Calculated properties

Compound; Symmetry; Case; Functional; Remark; Result
WSe2; -; struck W lattice atom, 2H polytype, bonded to 6 Se, 150-atom cell at 0 K, at r2SCAN+rVV10's lattice, kicked along [1 -0.71 -0.29 -0.73], 24° from pointing at a bonded neighbour, on a line that passes 1.0 Å from the Se atom 2.3 Å ahead, one trajectory after a recoil of 27.1 eV; HSE06 on r²SCAN geometries; not checked against measurements; stored energy E_stored of the displacement damage after structural relaxation 9.12 eV
reaction CH3OH* → CH3O* + H* on Ru(10-15) precovered with 0.6 p-cymene per nm²; -; 1.69 nm² cell, cymene: p-cymene; r²SCAN+rVV10//rev-vdW-DF2; "not checked against measurements; the search may have missed a lower arrangement of the layer"; reaction energy with each species adsorbed separately -1.11 eV
TiCl4 adsorbed on the Al-terminated (110) face of Al3Ti after preadsorption of 3.6 CH3CH(CH2)CH3 species per nm²; -; 1.4 nm² cell; r²SCAN+rVV10//rev-vdW-DF2; "the same calculation in rev-vdW-DF2 missed its lab check on clean surfaces; it binds differently on the clean surface"; change in adsorption energy relative to the clean surface (positive = weaker binding) 1.88 eV
HfO2; Pca21; C on O's site next to Sc on Hf's site, charge 0, spin 1/2, on the O site with 3 Hf at a mean 2.10 Å, about C1 symmetry, nucleus: C with 1 O at 1.42 Å, 1 Sc at 2.21 Å and 3 Hf at 2.21 to 2.75 Å, part of the defect and with the most spin; HSE06; "this charge is never the stable one; the electron may be partly the host's own"; "principal ¹³C hyperfine coupling constant of smallest magnitude -16.7 MHz; intermediate-magnitude principal value of the ¹³C hyperfine tensor -21.3 MHz; ¹³C hyperfine tensor eigenvalue with the largest absolute value 151 MHz; core contribution to A_iso(¹³C) -63.5 MHz"
beta-Ga2O3; C2/m; Ca on Ga's site next to Ge on Ga's site, charge +1, spin 1/2, on the Ga site with 4 O at a mean 1.84 Å and the Ga site with 6 O at a mean 2.00 Å, about C1 symmetry; r²SCAN on HSE06 geometries; -; "combined contribution of all calcium atoms to the net spin magnetisation 0.00 electrons; combined contribution of all gallium atoms to the net spin magnetisation -0.02 electrons; combined contribution of all germanium atoms to the net spin magnetisation 0.00 electrons; combined contribution of all oxygen atoms to the net spin magnetisation 1.02 electrons"
rutile SnO2; P42/mnm, no. 136; C(O), net spin 0 μB at charge +4 and 1 μB at charge +3, in a metastable form at charge +4 and +3; DD-r²SCAN; "it has rearranged away from the named sites; one charge is never the lowest (negative U); the same atoms are lower as another defect; an unsure charge correction; such values missed their lab check"; "vertical photoionization energy for electron emission from charge state +3 3.02 eV; vertical emission energy for radiative hole capture at charge state +3 0.97 eV"
bare Co(0001); -; "C atom (in CH3; bonded to 3 H, and to 3 Co of the surface) of the adsorbed product of the step AlMe3 → AlMe2* + Me*, coverage 1.19 per nm²"; r²SCAN ΔSCF on r²SCAN+rVV10 geometries; "its lab check passed, but had no case like this; the product may have lower forms"; C 1s core-level binding energy relative to EF (calibrated against one experimental peak) 283.72 eV
Ge(100)-(2×1) with the dangling bond of every dimer atom saturated by one H; -; "N atom (in C6H14N; bonded to 2 C, and to Ge of the surface) of the adsorbed product of the step Ge-H* + SiH3(NiPr2) → Ge-NiPr2* + SiH4, coverage 0.78 per nm²"; PBEsol ΔSCF on r²SCAN+rVV10 geometries; "not checked against measurements; the product may have lower forms"; N 1s CLS (reference: N bonded to 2 C and Si in SiH3(NiPr2) gas) -1.59 eV
CH3CHCH(a) → CH2CHCH(a) + H(a) on the Si-terminated (110) face of Mo5Si3; -; -; RPBE//rev-vdW-DF2; a much lower path may exist; transition-state energy relative to the adsorbed reactant 1.29 eV
polar orthorhombic Hf0.5Zr0.5O2(111) thin film (space group Pca2_1) with iridium (111) top and bottom electrodes shorted together; -; 6 cation planes thick, ordered alloy, fcc Ir strained to fit the film, abrupt single-domain model, polarization counted from cubic fluorite, polarized from bottom to top, with one O vacancy just under cation plane 3 from the bottom (by its place in the cubic fluorite), on a site that is fourfold in the bulk, one per 45 Å², neutral cell; LDA on r²SCAN+rVV10 geometries; "not checked against measurements; includes a local reversal of the film's polarization; includes a change in the film far from the defect"; uncorrected E_vac relative to O2 at 0 K 6.25 eV
zinc-blende BAs; -; Co(i), charge +1, 2 unpaired electrons, no free-carrier scattering, 1e20 defects/cm³; PBEsol (partly with r²SCAN force constants) + T-matrix and Boltzmann transport; "the same calculation in r2SCAN missed its lab check on dopants that give free carriers; leaves out scattering by the defect's spin or reorientation; from a small supercell, whose images affect the defect strongly"; "defect contribution to the mean phonon scattering rate at 1.5 THz 0.22 ns⁻¹; defect contribution to the mean phonon scattering rate at 2 THz 0.86 ns⁻¹; defect contribution to the mean phonon scattering rate at 3 THz 9.6 ns⁻¹; defect contribution to the mean phonon scattering rate at 4 THz 110 ns⁻¹; defect contribution to the mean phonon scattering rate at 6 THz 84 ns⁻¹; defect contribution to the mean phonon scattering rate at 8 THz 30 ns⁻¹"
hexagonal La2O3; P-3m1, no. 164; Sb(La), net spin 0 μB at charge +2 and 1 μB at charge +1, in a metastable form at charge +2; r2SCAN; one charge is never the lowest (negative U); "configuration-coordinate difference ΔQ between the q = +2 and q = +1 equilibrium geometries 3.75 amu^½ Å; largest atomic displacement between the +2 and +1 charge states 0.31 angstrom"